When the band of the Hf-O stretch of OH bonded to Hf and Ta (mixed with the Ta-O stretch of OH bonded to Hf and Ta; one mode per cell) at the reacting site after the step Ta-O-H* + HfCl4 → Ta-O-HfCl3* + HCl (earlier: TaCl5 binds at O-H and loses Cl as HCl, then H2O replaces the grafted group's Cl with OH, releasing HCl (four times)) on α-cristobalite SiO2(101) with 4.9 single silanols per nm² (1.6 nm² cell) is calculated with GGA-PBEsol (remark: such values missed their lab check in r2SCAN+rVV10; the product may have lower forms), the harmonic vibrational wavenumber ν̃ is 437 1/cm.